a-InGaZnO4 (cooling rate 3 K/ps), O atom (bonded to 2 In and 1 Zn at 1.96 to 2.07 Å), defect-free, quenched sample 4 by r2SCAN with semicore states (remark: such values missed their lab check; a learned potential made the glass) → ¹⁷O quadrupole coupling constant (C_Q) 4.32 MHz